DFT results

wurtzite-derived orthorhombic SnZnN2 in Pna21, orthorhombic | an optimally tuned hybrid with spin-orbit coupling | calculated band gap: 1.34 eV